MACE-MPA-0 (machine-learned potential) predicts that a substitutional Te impurity at the Bi site (Te_Bi) in CaCdBiF (P4/nmm, #129) (substituted fraction x = 1/8) has a substitution energy of -0.84 eV.